formula & symmetry & theory & result \\
\hline
FeRuY & Imma & r²SCAN & rigidity modulus 44.9 GPa; Young modulus 121 GPa; Poisson ratio 0.35; mass per unit volume 7.87 g/cm³; bulk modulus −V(∂P/∂V) 130 GPa; A^U 0.46 \\
Br$_{6}$PaPu & C2/m & r2SCAN+rVV10 & E$_{f}$ -1.73 eV per atom \\
FeGa$_{3}$Ge$_{2}$Hf$_{3}$ & P$\bar{6}$2m & r²SCAN & highest spin moment in any atom-centred sphere 1.22 Bohr magnetons \\
KPS$_{5}$Zr & C2/m & r2SCAN+rVV10 shifted to the HSE06 gap & energy at which direct absorption first reaches 1 per micrometre 2.94 eV; calculated absorption onset relative to the band gap 0.26 eV; energy at which direct absorption first reaches 10 per micrometre 3.10 eV; direct absorption coefficient at 589 nm 0.00 per μm; ideal PCE at 0.5 μm absorber thickness (direct transitions only) 4.9 % \\
CuNi$_{2}$Sn & Pmmn & r²SCAN & σ$_{abs}$/V for a small spherical nanoparticle in water at λ = 400–700 nm 22 μm²/μm³; σ$_{abs}$/V for a small spherical nanoparticle in water at λ = 700–1350 nm 7.2 μm²/μm³ \\
Ba4ScRe2O12 & R-3m & r²SCAN & DOS at the Fermi level (SOC included) 0.31 per eV per atom \\
La12Co5Sb & Immm & r²SCAN & E$_{f}$ -0.16 eV per atom \\
CaFeLaO$_{4}$ & C222$_{1}$ & r2SCAN+U & total magnetic moment per atom 0.00 Bohr magnetons per atom \\
Ga$_{3}$NiPt$_{12}$ & P4/mmm & r²SCAN & nickel 3d occupation number per atom 8.6; mean energy of the filled nickel 3d states measured from the Fermi level -2.27 eV; platinum 5d occupation number per atom 8.9; mean energy of the filled platinum 5d states measured from the Fermi level -3.53 eV; gallium 4s occupation number per atom 1.2; mean energy of the filled gallium 4s states measured from the Fermi level -7.02 eV \\
IrNbSe$_{4}$ & Cm & r2SCAN+rVV10 & m$_{e}$*[010] 0.32 m_e; electron m* at 23° relative to [10$\bar{1}$] 1.0 m_e; electron m* at 20° relative to [101] 5.1 m_e \\
AsAu$_{2}$Bi & R$\bar{3}$m & r²SCAN & energy width ΔE of the hyperbolic window 0.00 eV; average interband ε₂ between 800 and 2500 nm 65 \\
K2BaGeSe4 & I-42m & r2SCAN+rVV10 & electron DOS effective mass 0.51 m_e; effective conduction band density of states (300 K) 9e+18 cm^-3; ΔE to next CB 1.55 eV; m$_{h}$ 1.2 m_e; density-of-states mass m$_{d}$* for holes 1.3 m_e; N$_{v}$ at room temperature 3.7e+19 cm^-3 \\